Calculated properties

SnMoSe4, bromine-on-selenium substitution (next to 2 Mo and 1 Sn) in a sheet, on 1 of 24 sublattice sites by HSE06 (remark: doubtful) → vacuum work function 5.69 eV
MgIrRhAl (F-43m), (110) surface, 8.5 Å film by r2SCAN+SOC → vacuum work function 4.51 eV
ScZrN2 (R-3m), (11-20)-oriented surface, 8.0 Å thin film by HSE06 → vacuum work function 2.13 eV
Ba2TaAs3 (Cmcm), (100)-oriented surface, 6.4 Å thin film by PBEsol → vacuum work function 2.36 eV
ScPd2In2 (P-3m1), (0001)-oriented surface, 16.4 Å thin film by WC → vacuum work function 4.10 eV
HfIr5Al4 (P4/mmm), (110)-oriented surface, 6.3 Å thin film by HSE06 → vacuum work function 4.87 eV
Ir2Co2NiAl5, (110) thin film, approximately 8 Å in thickness, {101}-oriented with respect to the parent tetragonal axes by r2SCAN → vacuum work function 4.44 eV
MgPdAuZn (F-43m), (110)-oriented surface, 6.6 Å thin film by LDA → vacuum work function 4.63 eV